Simulation summary

Crystal  System  Method  Remark  BE(Rh 3d5/2) relative to the Fermi edge with single-line experimental calibration [eV]  Rh 3d5/2 binding energy shift relative to the substrate peak [eV]
clean (111) surface of rhodium  surface Rh atom (bonded to 9 Rh, and to Co of the adsorbate; level with the adsorbate-free surface's top heavy atom) beside intact adsorbed CoCp2, coverage 1.01 × 10¹⁴ cm⁻²  PBEsol ΔSCF on r2SCAN+rVV10 geometries  its lab check passed, but had no case like this; partly dissociated, with a bond stretched by over 18%; includes a rearrangement of the slab  306.97  -0.25